Relaxed structures from a DFT study of interstitial Ni in In4AsP3 (P-43m)

They can include metastable forms and reference structures, such as a clean host or a free molecule. Learned potentials proposed many of the starting structures, and made any amorphous part.

A periodic cell (As6In24NiP18, charge +2, atomic moments summing to 1.5 μB), relaxed in r2SCAN+rVV10 with forces of up to 0.17 eV/Å left:
49
Lattice="-5.9341 -5.9341 5.9341 -5.9341 5.9341 5.9341 -5.9341 0 -11.8683" pbc="T T T"
In -7.471 -1.527 -10.327
P -8.888 0.052 -8.908
In -7.409 1.553 -7.479
P -8.873 -2.905 -5.964
As -5.924 0.067 -5.943
P -8.946 3.044 -5.882
As -11.836 5.915 -5.903
Ni -9.878 4.885 -4.885
In -10.369 -4.224 -4.449
In -7.412 -1.455 -4.444
In -10.397 1.496 -4.381
P -11.87 -2.88 -2.957
P -8.867 0.031 -2.982
P -2.912 0.007 -2.969
P -11.911 2.948 -2.938
In -7.369 -4.367 -1.555
In -10.295 -1.474 -1.516
In -4.41 -1.478 -1.528
In -13.413 1.491 -1.494
In -7.43 1.524 -1.503
In -10.413 4.412 -1.488
P -8.868 -2.968 -0.039
As -11.814 0.039 -0.039
As -5.916 0.013 -0.024
P -8.891 2.998 -0.033
In -10.29 -4.422 1.492
In -13.123 -1.508 1.529
In -7.413 -1.493 1.478
In -10.313 1.534 1.489
In -4.41 1.516 1.467
In -7.436 4.454 1.462
P -5.884 -2.938 2.932
P -14.877 -0.042 2.892
P -8.874 0.01 2.933
P -11.83 3.005 2.908
P -5.955 2.951 2.905
P -11.787 -3.004 3.002
In -7.411 -4.35 4.359
In -10.294 -1.484 4.418
In -4.415 -1.46 4.396
In -7.444 1.522 4.406
P -8.852 -2.963 5.929
As -11.859 0 5.879
As -5.913 0.038 5.9
P -8.887 2.994 5.904
In -7.419 -1.461 7.393
In -10.36 1.535 7.375
P -8.894 0.033 8.842
In -10.387 -1.485 10.164

A periodic cell (As6In24NiP18, charge +4), relaxed in r2SCAN+rVV10:
49
Lattice="-5.9341 -5.9341 5.9341 -5.9341 5.9341 5.9341 -5.9341 0 -11.8683" pbc="T T T"
P -8.923 -0.059 -8.875
In -7.523 1.502 -7.445
As -5.896 0.057 -5.982
As -11.873 -0.012 -5.88
P -8.914 2.983 -5.939
P -8.774 -3.074 -5.828
In -10.609 -4.393 -4.409
In -7.471 -1.27 -4.415
In -10.369 1.551 -4.442
P -2.996 -0.052 -2.983
P -14.83 0.023 -2.965
P -11.846 3.023 -3.007
P -11.937 -2.937 -2.907
P -8.939 0.066 -2.932
In -13.29 1.483 -1.568
In -10.326 -1.536 -1.535
In -4.425 -1.508 -1.457
In -7.415 1.538 -1.492
In -10.369 4.441 -1.518
In -7.471 -4.385 -1.273
As -11.802 -0.013 -0.052
As -5.976 -0.037 -0.005
P -8.87 3.022 -0.044
P -8.946 -2.927 0.08
In -13.294 -1.541 1.433
In -10.275 1.483 1.436
In -1.549 -1.508 1.496
In -4.437 1.474 1.517
In -7.43 4.422 1.512
In -10.374 -4.423 1.569
In -7.434 -1.501 1.573
Ni -13.822 1.977 1.955
P -14.694 0.118 2.829
P -11.972 2.858 2.836
P -11.864 -2.955 2.981
P -5.953 -3.023 2.999
P -8.887 0.022 2.984
P -5.929 2.964 2.958
In -7.507 -4.451 4.428
In -10.324 -1.513 4.416
In -4.515 -1.51 4.437
In -7.406 1.505 4.426
As -11.824 -0.02 5.943
P -8.905 2.931 5.922
As -5.944 5.891 5.894
P -8.92 -2.99 5.951
In -7.485 -1.51 7.447
In -10.348 1.523 7.463
In -10.337 -1.512 10.316

A periodic cell (As6In24NiP18), relaxed in r2SCAN+rVV10 with forces of up to 0.11 eV/Å left:
49
Lattice="-5.9341 -5.9341 5.9341 -5.9341 5.9341 5.9341 -5.9341 0 -11.8683" pbc="T T T"
In -7.473 1.466 -7.473
P -8.938 -3.005 -6.008
As -5.91 0.017 -5.969
P -8.927 2.903 -5.946
In -7.45 -1.541 -4.581
In -10.36 -4.409 -4.428
In -10.34 1.406 -4.412
P -11.933 -2.991 -3.005
P -2.979 -0.008 -2.999
P -11.871 2.903 -2.995
P -5.932 2.939 -3.002
P -5.995 -2.927 -2.92
P -8.854 -0.091 -2.927
Ni -7.913 -2.032 -2.058
In -13.411 1.462 -1.564
In -10.497 -1.513 -1.525
In -4.434 -1.492 -1.5
In -7.444 1.5 -1.511
In -10.397 4.369 -1.521
P -8.854 -2.913 -0.092
As -11.917 0.017 0.014
As -5.934 0.015 0.01
As -0.002 0.002 0.002
P -8.925 2.945 0.001
In -10.31 -4.397 1.447
In -13.388 -1.573 1.466
In -7.46 -1.485 1.5
In -10.42 1.534 1.532
In -4.424 1.511 1.507
In -7.452 4.399 1.502
P -5.972 -2.986 2.938
P -14.896 -0.089 2.901
P -2.979 -0.041 2.937
P -8.942 0.006 2.962
P -5.943 2.954 2.972
In -7.453 -4.46 4.407
In -10.388 -1.525 4.406
In -4.464 -1.53 4.383
In -13.426 1.357 4.358
In -7.459 1.489 4.416
In -4.444 4.407 4.443
P -8.922 -2.991 5.893
As -11.888 -0.022 5.924
As -5.946 -0.027 5.914
P -8.907 2.959 5.92
In -7.483 -1.524 7.392
In -10.385 1.51 7.413
In -7.429 4.398 7.425
P -8.948 -0.04 8.863

A periodic cell (As6In24NiP18, charge -2), relaxed in r2SCAN+rVV10 with forces of up to 0.13 eV/Å left:
49
Lattice="-5.9341 -5.9341 5.9341 -5.9341 5.9341 5.9341 -5.9341 0 -11.8683" pbc="T T T"
In -7.525 1.437 -7.497
P -8.921 -2.978 -6.158
As -5.872 0.028 -6.011
P -8.954 2.864 -5.97
As -11.649 -5.743 -5.737
In -7.449 -1.531 -4.664
In -13.265 4.473 -4.513
In -10.306 1.369 -4.384
In -9.767 -3.843 -3.851
P -12.081 -2.983 -3.021
P -2.934 0.014 -2.977
P -11.885 2.862 -3.023
P -5.895 2.909 -3.029
P -6.05 -2.884 -2.89
P -8.834 -0.121 -2.905
Ni -8.293 -2.347 -2.359
In -13.432 1.433 -1.62
In -10.607 -1.536 -1.538
In -4.429 -1.485 -1.529
In -7.474 1.528 -1.54
In -10.403 4.27 -1.52
P -8.865 -2.892 -0.119
As -11.946 0.037 0.037
As -5.955 0.02 -0.004
P -8.925 2.924 0.06
In -10.25 -4.385 1.42
In -13.392 -1.652 1.443
In -7.507 -1.482 1.48
In -4.443 1.512 1.5
In -7.447 4.405 1.521
In -10.471 1.576 1.599
P -6.02 -2.992 2.91
P -14.875 -0.257 2.925
P -2.998 -0.063 2.888
P -8.947 0.026 2.974
P -5.944 2.958 2.993
In -4.499 -1.536 4.31
In -10.381 -1.544 4.375
In -13.449 1.282 4.36
In -7.459 1.491 4.442
In -7.351 -4.535 4.486
In -4.517 4.462 4.513
P -8.944 -3.027 5.85
As -5.948 -0.055 5.913
As -11.851 -0.039 5.931
P -8.881 3.001 5.928
In -7.559 -1.534 7.351
In -10.375 1.545 7.417
P -8.995 -0.061 8.841

A periodic cell (As6In24NiP18, charge -2, atomic moments summing to 1 μB), relaxed in r2SCAN+rVV10 with forces of up to 0.13 eV/Å left:
49
Lattice="-5.9341 -5.9341 5.9341 -5.9341 5.9341 5.9341 -5.9341 0 -11.8683" pbc="T T T"
In -7.523 1.461 -7.507
P -8.938 -2.942 -6.119
As -5.869 0.054 -6.031
P -8.951 2.884 -5.973
As -11.653 -5.759 -5.736
In -7.415 -1.506 -4.669
In -10.288 1.378 -4.364
In -9.827 -3.926 -3.915
P -12.039 -2.972 -3.026
P -2.939 0.007 -2.976
P -11.901 2.888 -3.039
P -5.931 2.899 -3.035
P -6.069 -2.898 -2.909
P -8.841 -0.203 -2.897
Ni -8.22 -2.345 -2.284
In -13.448 1.473 -1.612
In -10.623 -1.517 -1.493
In -4.458 -1.476 -1.539
In -7.479 1.47 -1.538
In -10.42 4.29 -1.529
P -8.877 -2.917 -0.146
As -5.942 0.023 0.007
As -11.966 0.08 0.036
P -8.938 2.914 0.03
In -10.253 -4.4 1.426
In -13.388 -1.622 1.425
In -7.496 -1.506 1.45
In -4.449 1.54 1.516
In -7.461 4.403 1.502
In -10.463 1.55 1.604
P -6.009 -3.002 2.91
P -14.862 -0.235 2.928
P -8.944 -0.014 2.944
P -3.006 -0.033 2.894
P -5.964 2.97 2.992
In -4.524 -1.499 4.322
In -10.379 -1.574 4.361
In -13.406 1.231 4.411
In -7.489 1.493 4.421
In -7.345 -4.539 4.491
In -4.514 4.448 4.511
P -8.927 -3.03 5.858
As -5.954 0 5.914
P -8.901 3.009 5.909
As -11.799 -0.069 5.96
In -7.528 -1.516 7.34
In -10.337 1.546 7.434
In -7.362 4.477 7.356
P -8.973 -0.065 8.862

A periodic cell (As6In24NiP18, charge -4), relaxed in r2SCAN+rVV10 with forces of up to 0.16 eV/Å left:
49
Lattice="-5.9341 -5.9341 5.9341 -5.9341 5.9341 5.9341 -5.9341 0 -11.8683" pbc="T T T"
In -7.351 1.286 -7.506
In -10.254 -1.665 -7.41
As -5.699 -0.224 -6.179
P -8.986 2.532 -6.11
P -8.828 -3.125 -5.847
In -4.463 1.425 -4.56
In -7.4 -1.447 -4.532
In -10.711 -4.241 -4.433
In -10.456 1.359 -4.436
P -2.955 -0.012 -3.064
P -5.902 2.898 -3.07
P -5.847 -2.854 -3.015
P -8.89 -0.038 -2.958
P -11.871 2.934 -2.989
P -12.087 -2.8 -2.903
In -9.852 4.307 -1.996
In -13.326 1.357 -1.596
In -7.447 -4.107 -1.509
In -4.361 -1.458 -1.522
In -7.401 1.506 -1.53
In -10.468 -1.391 -1.439
In -15.607 -0.971 -0.812
As -5.928 -0.029 0.027
As -0.164 0 -0.021
P -8.83 2.958 0
P -8.946 -2.842 0.072
As -12.012 -0.099 0.244
Ni -14.268 0.533 0.773
In -10.358 1.513 1.432
In -7.349 4.331 1.545
In -7.48 -1.455 1.589
In -4.513 1.524 1.602
In -13.947 -1.918 1.727
P -5.955 -2.984 2.949
P -2.997 -0.11 2.907
P -14.891 0.621 2.918
P -8.9 0.073 3.014
P -5.773 3.126 3.126
In -10.428 -1.503 4.345
In -7.528 -4.431 4.363
In -7.319 1.541 4.377
As -12.003 0.014 5.809
P -9.038 -3.024 5.867
As -5.973 -0.164 5.881
P -8.924 2.903 5.869
In -7.638 -1.51 7.345
In -10.482 1.483 7.32
In -7.503 4.322 7.407
P -9.003 0.037 8.753

A periodic cell (As6In24NiP18, charge -4, atomic moments summing to 1 μB), relaxed in r2SCAN+rVV10 with forces of up to 0.13 eV/Å left:
49
Lattice="-5.9341 -5.9341 5.9341 -5.9341 5.9341 5.9341 -5.9341 0 -11.8683" pbc="T T T"
In -10.223 -1.716 -7.422
In -7.455 1.324 -7.417
As -5.758 -0.233 -6.186
P -8.993 2.648 -5.947
P -8.851 -3.222 -5.812
In -4.455 1.362 -4.569
In -7.449 -1.479 -4.547
In -10.828 -4.113 -4.4
In -10.489 1.323 -4.423
P -2.935 -0.042 -3.068
P -5.881 -2.864 -3.01
P -5.86 2.807 -3.019
P -11.844 2.95 -3.001
P -8.908 -0.053 -2.949
P -12.209 -2.748 -2.816
In -9.885 4.378 -1.945
In -7.465 -4.232 -1.571
In -13.274 1.338 -1.64
In -4.374 -1.464 -1.534
In -10.472 -1.424 -1.46
In -7.415 1.465 -1.498
In -15.609 -0.907 -0.806
P -8.968 -2.924 0.005
As -5.923 -0.04 0.036
As -0.149 0.049 -0.009
P -8.816 2.961 0.008
As -11.917 -0.111 0.257
Ni -14.119 0.566 0.692
In -7.512 -1.491 1.524
In -10.338 1.559 1.469
In -4.506 1.529 1.595
In -7.314 4.293 1.576
In -13.72 -1.812 1.756
P -14.934 0.596 2.741
P -5.981 -2.972 2.916
P -3.011 -0.084 2.922
P -8.894 0.057 2.987
P -5.73 3.108 3.158
In -7.522 -4.423 4.343
In -10.4 -1.528 4.334
In -7.315 1.526 4.378
As -11.995 -0.031 5.792
P -9.019 -3.02 5.875
As -5.965 -0.193 5.869
P -8.904 2.935 5.856
In -10.508 1.531 7.265
In -7.682 -1.456 7.359
In -7.477 4.365 7.414
P -9.059 0.095 8.744

A periodic cell (As6In24NiP18, charge -3, atomic moments summing to 0.5 μB), relaxed in r2SCAN+rVV10 with forces of up to 0.12 eV/Å left:
49
Lattice="-5.9341 -5.9341 5.9341 -5.9341 5.9341 5.9341 -5.9341 0 -11.8683" pbc="T T T"
In -7.52 1.448 -7.51
In -10.448 4.437 -7.347
P -8.955 -2.971 -6.165
As -5.872 0.036 -6.018
P -8.944 2.864 -5.973
As -11.647 -5.76 -5.734
In -7.443 -1.551 -4.67
In -13.275 4.47 -4.497
In -10.256 1.361 -4.341
In -9.741 -3.855 -3.841
P -12.08 -3.008 -3.068
P -2.925 0.037 -2.982
P -11.891 2.858 -3.028
P -5.894 2.908 -3.041
P -6.066 -2.861 -2.862
P -8.807 -0.187 -2.87
Ni -8.265 -2.361 -2.326
In -13.453 1.449 -1.623
In -10.632 -1.554 -1.543
In -4.421 -1.462 -1.542
In -7.48 1.523 -1.545
In -10.412 4.252 -1.505
P -8.86 -2.869 -0.137
As -5.948 0.027 -0.008
As -11.951 0.064 0.028
P -8.928 2.915 0.077
In -10.23 -4.376 1.395
In -13.378 -1.641 1.427
In -7.51 -1.475 1.471
In -4.453 1.527 1.503
In -7.448 4.419 1.518
In -10.499 1.579 1.636
P -6.016 -2.987 2.906
P -14.902 -0.304 2.902
P -3.007 -0.037 2.885
P -8.942 0.024 2.966
P -5.955 2.963 2.996
In -4.517 -1.503 4.309
In -10.374 -1.548 4.363
In -13.479 1.236 4.358
In -7.471 1.498 4.449
In -7.333 -4.533 4.493
P -8.939 -3.029 5.846
As -11.835 -0.048 5.928
As -5.943 -0.016 5.93
P -8.89 3.015 5.928
In -7.555 -1.525 7.338
In -10.363 1.544 7.418
P -8.998 -0.071 8.848

A periodic cell (As6In24NiP18, charge -1, atomic moments summing to 0.5 μB), relaxed in r2SCAN+rVV10 with forces of up to 0.12 eV/Å left:
49
Lattice="-5.9341 -5.9341 5.9341 -5.9341 5.9341 5.9341 -5.9341 0 -11.8683" pbc="T T T"
In -7.519 1.445 -7.492
P -8.911 -2.947 -6.113
As -5.864 0.044 -6.017
P -8.953 2.884 -5.968
As -11.661 -5.745 -5.738
In -7.423 -1.494 -4.66
In -10.338 1.393 -4.412
In -9.865 -3.925 -3.937
P -12.044 -2.953 -2.988
P -2.945 -0.012 -2.978
P -11.893 2.882 -3.024
P -5.926 2.901 -3.021
P -6.059 -2.916 -2.924
P -8.875 -0.129 -2.939
Ni -8.265 -2.336 -2.332
In -13.432 1.45 -1.601
In -10.601 -1.496 -1.499
In -4.457 -1.496 -1.53
In -7.471 1.474 -1.534
In -10.405 4.3 -1.532
P -8.88 -2.926 -0.136
As -11.958 0.05 0.05
As -5.942 0.017 0.009
P -8.927 2.919 0.02
In -10.265 -4.4 1.445
In -13.399 -1.63 1.45
In -7.491 -1.504 1.459
In -4.431 1.524 1.513
In -7.452 4.39 1.505
In -10.444 1.556 1.575
P -6.015 -3.001 2.913
P -14.85 -0.195 2.948
P -2.994 -0.06 2.897
P -8.944 -0.003 2.952
P -5.948 2.961 2.991
In -4.507 -1.53 4.321
In -10.38 -1.561 4.374
In -13.39 1.271 4.408
In -7.469 1.485 4.418
In -7.361 -4.539 4.482
In -4.518 4.469 4.509
P -8.929 -3.027 5.859
As -5.959 -0.044 5.904
P -8.89 2.995 5.909
As -11.817 -0.057 5.956
In -7.349 4.473 7.349
In -7.541 -1.526 7.356
In -10.351 1.548 7.428
P -8.976 -0.056 8.858

A periodic cell (As6In24NiP18, charge +1, atomic moments summing to 0.8 μB), relaxed in r2SCAN+rVV10 with forces of up to 0.14 eV/Å left:
49
Lattice="-5.9341 -5.9341 5.9341 -5.9341 5.9341 5.9341 -5.9341 0 -11.8683" pbc="T T T"
In -7.481 1.464 -7.475
P -8.947 -3.007 -6.004
As -5.901 0.001 -5.998
P -8.921 2.903 -5.946
In -7.486 -1.5 -4.615
In -10.388 1.433 -4.451
In -10.383 -4.426 -4.444
P -11.936 -3 -3.01
P -2.975 0.013 -3.015
P -11.878 2.903 -2.985
P -5.945 2.959 -2.996
P -6.003 -2.924 -2.907
P -8.854 -0.074 -2.924
Ni -7.889 -2.015 -2.018
In -13.414 1.461 -1.558
In -10.535 -1.508 -1.544
In -4.404 -1.476 -1.498
In -7.42 1.509 -1.493
In -10.376 4.361 -1.543
P -8.847 -2.928 -0.09
As -11.924 0.01 0.022
As -5.917 0.012 0.014
P -8.914 2.956 -0.005
In -10.37 -4.406 1.466
In -13.411 -1.564 1.477
In -7.444 -1.479 1.508
In -10.395 1.528 1.506
In -4.417 1.51 1.518
In -7.449 4.403 1.51
P -5.972 -2.987 2.934
P -14.891 -0.065 2.908
P -2.976 -0.047 2.939
P -8.935 0.013 2.958
P -5.945 2.947 2.965
In -7.45 -4.45 4.41
In -10.363 -1.531 4.399
In -4.464 -1.533 4.371
In -13.414 1.309 4.41
In -7.447 1.493 4.42
In -4.45 4.398 4.43
P -8.922 -2.997 5.899
As -5.955 -0.053 5.91
As -11.85 -0.048 5.939
P -8.903 2.956 5.916
As -5.944 5.92 5.922
In -7.497 -1.528 7.4
In -10.374 1.517 7.423
In -7.43 4.395 7.421
P -8.945 -0.037 8.871

A periodic cell (As6In24NiP18, charge +3, atomic moments summing to 0.9 μB), relaxed in r2SCAN+rVV10 with forces of up to 0.11 eV/Å left:
49
Lattice="-5.9341 -5.9341 5.9341 -5.9341 5.9341 5.9341 -5.9341 0 -11.8683" pbc="T T T"
P -8.893 -0.039 -8.898
In -7.477 1.503 -7.451
As -5.895 0.044 -5.979
P -8.926 2.968 -5.956
As -11.843 -0.044 -5.909
P -8.797 -3.043 -5.832
In -10.52 -4.377 -4.426
In -7.437 -1.335 -4.426
In -10.365 1.516 -4.445
P -2.968 -0.024 -3
P -11.848 2.995 -3.014
P -11.913 -2.917 -2.911
P -8.921 0.053 -2.935
P -5.917 2.958 -2.949
In -13.364 1.521 -1.627
In -10.343 -1.489 -1.508
In -4.372 -1.508 -1.496
In -7.407 1.511 -1.489
In -10.367 4.421 -1.523
In -7.452 -4.391 -1.37
P -8.932 -2.919 0.048
As -5.936 -0.051 -0.022
P -8.861 3.002 -0.035
As -11.919 0.076 0.063
In -10.361 -4.42 1.526
In -13.363 -1.602 1.497
In -7.412 -1.512 1.539
In -10.206 1.517 1.506
In -4.425 1.47 1.505
In -7.417 4.42 1.508
Ni -13.444 1.511 1.573
P -14.793 0.077 2.9
P -11.969 2.87 2.852
P -5.925 -3.006 2.981
P -8.865 -0.019 2.995
P -5.923 2.947 2.953
In -7.477 -4.434 4.419
In -10.345 -1.512 4.438
In -4.444 -1.521 4.406
In -7.387 1.486 4.429
P -8.912 -2.991 5.94
As -11.853 -0.012 5.936
P -8.894 2.915 5.91
As -5.954 5.921 5.909
In -7.469 -1.513 7.435
In -10.362 1.503 7.438
In -7.462 4.419 7.412
P -8.914 -0.005 8.887
In -10.371 -1.508 10.333

A periodic cell (As6In24NiP18, charge +1, atomic moments summing to 0.8 μB), relaxed in r2SCAN+rVV10 with forces of up to 0.13 eV/Å left:
49
Lattice="-5.9341 -5.9341 5.9341 -5.9341 5.9341 5.9341 -5.9341 0 -11.8683" pbc="T T T"
As -5.972 -0.007 -11.829
In -7.472 -1.52 -10.319
P -8.92 -0.008 -8.86
In -10.379 -1.497 -7.394
In -7.458 1.513 -7.421
P -8.934 -2.958 -5.871
As -5.962 0.018 -5.903
P -8.956 2.941 -5.925
In -10.41 -4.424 -4.395
In -13.383 -1.494 -4.363
In -7.471 -1.474 -4.397
In -10.428 1.507 -4.407
P -8.92 0.046 -2.957
P -11.877 -2.956 -2.922
P -5.962 -2.918 -2.934
P -14.863 -0.015 -2.905
P -2.99 0.013 -2.926
P -11.908 2.946 -2.91
In -10.324 -1.516 -1.504
In -4.449 -1.476 -1.462
In -7.456 1.569 -1.521
In -10.417 4.44 -1.477
In -13.438 1.515 -1.442
P -8.871 -2.99 -0.015
As -11.852 -0.047 0.043
As -5.956 0.057 -0.001
P -8.894 3.017 0.003
In -10.334 -4.432 1.496
In -13.525 -1.503 1.519
In -7.419 -1.519 1.484
In -10.412 1.649 1.488
In -4.452 1.495 1.568
In -7.465 4.441 1.574
Ni -10.807 -0.929 2.135
P -11.809 -2.887 2.926
P -8.947 -0.057 2.944
P -5.948 -2.945 3.006
P -14.888 0.01 3.005
P -5.982 2.947 3.003
In -7.448 -4.422 4.447
In -13.355 1.48 4.413
In -7.511 1.512 4.46
In -4.482 4.419 4.463
In -10.394 -1.541 4.665
P -8.877 -3.001 6.019
As -11.903 0.034 6.024
As -5.991 -0.003 5.951
P -8.948 2.972 5.971
In -10.366 1.524 7.517

A periodic cell (As6In24NiP18), relaxed in r2SCAN+rVV10 with forces of up to 0.12 eV/Å left:
49
Lattice="-5.9341 -5.9341 5.9341 -5.9341 5.9341 5.9341 -5.9341 0 -11.8683" pbc="T T T"
In -7.435 -1.468 -10.347
In -7.502 1.478 -7.434
P -8.848 -2.918 -5.989
As -5.896 0.032 -5.934
P -8.924 2.964 -5.928
In -10.346 -4.401 -4.618
In -13.376 -1.586 -4.406
In -7.43 -1.481 -4.416
In -10.372 1.477 -4.443
P -5.945 -2.965 -2.958
P -14.825 -0.034 -2.972
P -8.916 0.001 -2.956
P -3.003 -0.008 -2.971
P -11.898 2.931 -2.998
P -5.975 2.997 -2.95
P -11.822 -3.015 -2.931
Ni -10.874 -4.904 -2.203
In -7.445 -4.412 -1.474
In -10.369 -1.504 -1.474
In -4.436 -1.52 -1.495
In -13.363 1.467 -1.513
In -7.459 1.51 -1.5
In -10.402 4.35 -1.522
P -8.897 -2.945 0.035
As -11.896 -0.016 0.044
As -5.956 -0.011 -0.01
P -8.919 2.964 0.014
In -10.371 -4.385 1.537
In -13.462 -1.482 1.549
In -7.443 -1.491 1.538
In -10.376 1.503 1.523
In -4.46 1.502 1.481
In -7.461 4.435 1.511
P -5.939 -2.985 2.963
P -8.912 0.007 2.993
P -3.012 0.003 2.953
P -14.905 0.067 3.024
P -5.968 2.938 2.955
In -7.467 -4.443 4.398
In -10.377 -1.503 4.44
In -4.454 -1.509 4.409
In -4.44 4.389 4.386
In -7.45 1.495 4.463
P -8.913 -2.989 5.923
As -5.95 5.908 5.866
As -11.87 0.004 5.955
As -5.954 -0.045 5.956
P -8.893 2.982 5.955
In -10.344 1.501 7.448

A periodic cell (As6In24NiP18), relaxed in r2SCAN+rVV10:
49
Lattice="-5.9341 -5.9341 5.9341 -5.9341 5.9341 5.9341 -5.9341 0 -11.8683" pbc="T T T"
In -7.537 1.561 -7.519
In -10.38 4.412 -7.407
In -10.342 -1.582 -7.341
As -5.58 0.311 -6.269
As -11.83 -5.913 -5.879
P -8.934 2.925 -5.897
P -8.779 -2.889 -5.766
In -7.016 -1.096 -4.835
In -10.352 1.408 -4.367
In -13.359 4.419 -4.412
In -10.325 -4.414 -4.333
Ni -8.393 -2.473 -3.484
P -6.082 -2.875 -3.075
P -8.784 -0.171 -3.068
P -11.935 -2.943 -3.001
P -11.893 2.901 -2.952
P -2.966 -0.063 -2.916
P -14.861 0.001 -2.926
P -5.966 2.918 -2.922
In -10.265 4.299 -1.594
In -7.516 -4.406 -1.533
In -10.313 -1.615 -1.539
In -4.495 -1.582 -1.508
In -7.489 1.404 -1.496
In -13.413 1.496 -1.422
As -11.798 -0.044 -0.056
As -5.913 -0.013 0.022
P -8.905 2.907 0.035
P -8.854 -2.946 0.083
In -13.298 -1.559 1.442
In -4.427 1.494 1.541
In -7.436 4.433 1.484
In -10.264 -4.375 1.625
In -7.402 -1.467 1.574
In -10.435 1.502 1.556
P -14.772 -0.087 2.922
P -5.936 -2.988 3.023
P -3 -0.064 2.996
P -8.936 0 2.998
P -5.946 2.971 2.972
In -7.463 1.517 4.431
In -7.448 -4.456 4.471
In -10.391 -1.524 4.452
As -11.889 0.045 5.909
As -5.941 0.006 5.918
P -8.918 -2.977 5.955
P -8.91 2.961 5.956
In -7.476 -1.453 7.421
In -10.375 1.506 7.47

A periodic cell (As6In24NiP18, charge +2, atomic moments summing to 1.5 μB), relaxed in r2SCAN+rVV10 with forces of up to 0.12 eV/Å left:
49
Lattice="-5.9341 -5.9341 5.9341 -5.9341 5.9341 5.9341 -5.9341 0 -11.8683" pbc="T T T"
P -8.921 -0.037 -8.877
In -10.396 -1.515 -7.4
In -7.496 1.509 -7.445
As -5.894 0.056 -5.981
P -8.811 -3.046 -5.859
As -11.875 -0.003 -5.9
P -8.914 2.975 -5.935
In -10.566 -4.415 -4.425
In -7.443 -1.307 -4.429
In -10.376 1.538 -4.433
P -14.833 0.019 -2.961
P -2.997 -0.035 -2.974
P -11.857 3.015 -2.992
P -11.925 -2.941 -2.936
P -8.924 0.055 -2.945
In -10.323 -1.538 -1.54
In -4.458 -1.518 -1.493
In -13.307 1.486 -1.549
In -7.427 1.528 -1.49
In -10.349 4.456 -1.531
In -7.452 -4.407 -1.312
As -11.815 -0.024 -0.047
As -5.958 -0.019 0.001
P -8.883 3.012 -0.028
P -8.92 -2.93 0.067
In -13.314 -1.54 1.448
In -10.303 1.483 1.444
In -10.366 -4.417 1.548
In -1.551 -1.51 1.497
In -4.437 1.484 1.514
In -7.435 4.422 1.524
In -7.423 -1.492 1.566
Ni -13.826 1.962 1.953
P -14.738 0.08 2.868
P -11.943 2.883 2.868
P -11.868 -2.961 2.98
P -5.938 -2.995 3.007
P -8.895 0.019 2.98
P -5.929 2.961 2.966
In -7.49 -4.442 4.43
In -10.343 -1.511 4.415
In -7.422 1.507 4.431
P -8.918 -2.98 5.945
P -8.921 2.945 5.918
As -5.963 5.892 5.897
As -11.832 -0.025 5.96
In -7.48 -1.498 7.438
In -10.357 1.522 7.462
In -10.343 -1.512 10.335

A periodic cell (As6In24NiP18, charge +2, atomic moments summing to 1.6 μB), relaxed in r2SCAN+rVV10 with forces of up to 0.19 eV/Å left:
49
Lattice="-5.9341 -5.9341 5.9341 -5.9341 5.9341 5.9341 -5.9341 0 -11.8683" pbc="T T T"
P -8.894 -0.033 -8.892
In -7.47 1.508 -7.447
As -5.912 0.043 -5.963
As -11.846 -0.031 -5.907
P -8.917 2.972 -5.948
P -8.821 -3.049 -5.849
In -10.521 -4.397 -4.44
In -7.436 -1.382 -4.433
In -10.357 1.515 -4.441
P -8.907 0.041 -2.951
P -2.979 -0.025 -2.993
P -11.848 2.999 -3.008
P -11.904 -2.926 -2.925
In -13.367 1.521 -1.621
In -10.339 -1.485 -1.516
In -4.411 -1.518 -1.511
In -7.41 1.51 -1.502
In -10.371 4.442 -1.513
In -7.441 -4.399 -1.374
P -8.924 -2.924 0.042
As -5.935 -0.034 -0.015
As -11.888 0.066 0.035
P -8.864 3 -0.039
In -10.361 -4.421 1.522
In -13.361 -1.577 1.494
In -7.405 -1.509 1.541
In -1.535 -1.515 1.477
In -10.218 1.519 1.507
In -4.425 1.474 1.506
In -7.419 4.417 1.518
Ni -13.441 1.505 1.576
P -14.799 0.076 2.913
P -11.943 2.881 2.88
P -11.851 -2.963 2.98
P -5.923 -3.006 2.988
P -8.864 -0.012 2.99
P -5.92 2.948 2.961
In -7.479 -4.443 4.422
In -10.346 -1.506 4.432
In -4.439 -1.518 4.424
In -7.395 1.488 4.435
P -8.913 -2.985 5.937
As -11.853 -0.019 5.946
P -8.906 2.929 5.907
As -5.965 5.91 5.905
In -7.465 -1.514 7.429
In -10.36 1.504 7.437
P -8.91 -0.009 8.883
In -10.364 -1.507 10.342

A periodic cell (As6In24NiP18), relaxed in r2SCAN+rVV10 with forces of up to 0.16 eV/Å left:
49
Lattice="-5.9341 -5.9341 5.9341 -5.9341 5.9341 5.9341 -5.9341 0 -11.8683" pbc="T T T"
In -7.452 -1.505 -10.339
P -8.889 0.051 -8.903
In -7.462 1.593 -7.435
P -8.89 -2.906 -5.962
As -5.937 0.062 -5.958
P -8.923 3.042 -5.892
As -11.854 5.913 -5.905
In -10.349 -4.342 -4.462
In -7.409 -1.469 -4.457
In -10.362 1.534 -4.42
P -11.86 -2.93 -2.974
P -8.876 0.021 -2.994
P -2.931 0.006 -2.979
P -11.886 2.964 -2.95
In -7.455 -4.427 -1.606
In -10.322 -1.487 -1.531
In -4.423 -1.478 -1.53
In -13.4 1.504 -1.492
In -7.438 1.521 -1.516
In -10.382 4.449 -1.516
P -8.872 -2.971 -0.04
As -11.796 0.05 -0.033
As -5.924 0.02 -0.012
P -8.881 3.008 -0.026
Ni -15.678 -1.009 1.001
In -10.315 -4.425 1.486
In -13.202 -1.491 1.496
In -7.424 -1.508 1.48
In -10.304 1.542 1.495
In -4.407 1.532 1.479
In -7.408 4.45 1.478
P -5.903 -2.95 2.944
P -14.866 -0.043 2.894
P -8.87 0.01 2.949
P -11.848 2.989 2.928
P -5.914 2.987 2.945
P -11.811 -2.986 2.977
In -7.395 -4.416 4.409
In -10.329 -1.488 4.42
In -4.421 -1.459 4.398
In -7.423 1.532 4.407
P -8.865 -2.956 5.913
As -11.876 0.027 5.874
As -5.919 0.034 5.918
P -8.888 3.001 5.901
In -7.419 -1.481 7.413
In -10.363 1.536 7.374
P -8.887 0.048 8.835
In -10.336 -1.452 10.278
